{"compound": "AlSi2NbO8", "space_group": "I-4m2", "method": "PBEsol", "orientationally averaged effective hole mass (harmonic average) [m_0]": 1.891}
{"compound": "ScAl5N6", "space_group": "C2/m", "system": "+2% uniaxial strain along [010]", "method": "LDA (VWN)", "orientationally averaged effective hole mass (harmonic average) [m_0]": 0.584}
{"compound": "NaLiNb2O6", "space_group": "R3", "system": "-1.6% uniaxial strain along [0001]", "method": "r2SCAN", "orientationally averaged effective hole mass (harmonic average) [m_0]": 2.806}
{"compound": "MgCdS2", "space_group": "R-3m", "system": "+1.5% biaxial strain in the (0001) plane", "method": "TASK", "orientationally averaged effective hole mass (harmonic average) [m_0]": 0.736}
{"compound": "InGaO3", "space_group": "R-3", "system": "+1% biaxial strain in the (0001) plane, other dimensions held", "method": "PBEsol", "orientationally averaged effective hole mass (harmonic average) [m_0]": 1.925, "E_strained − E_unstrained [meV/atom]": 2.959, "⟨σ∥⟩ (tension positive) [GPa]": 4.592}
{"compound": "Sn2PtS6", "space_group": "P-3m1", "method": "LDA", "remark": "doubtful", "orientationally averaged effective hole mass (harmonic average) [m_0]": 1.544}
{"compound": "demicheleite-(Br) (BiSBr)", "space_group": "Pnma", "system": "-1.2% uniaxial strain along [001]", "method": "PBE+D3(BJ)", "orientationally averaged effective hole mass (harmonic average) [m_0]": 0.869, "E_strained − E_unstrained [meV/atom]": 0.320, "σ (uniaxial, tension positive) [GPa]": -0.270}
{"compound": "GeSi5N8", "space_group": "Pm", "method": "vdW-DF-C09", "orientationally averaged effective hole mass (harmonic average) [m_0]": 1.030}